First-principles data

pristine copper (111) substrate, surface Cu atom (bonded to 9 Cu, and to S of the adsorbate; 0.1 Å above the adsorbate-free surface's top heavy atom) beside intact adsorbed EtSH, areal coverage of 1.14 per square nanometer
functional: r²SCAN+rVV10
min. Cu-Cu bond distance: 2.54 Å
maximum Cu–Cu bond length: 2.58 Å
length of the Cu-S bond to the adsorbed species: 2.32 Å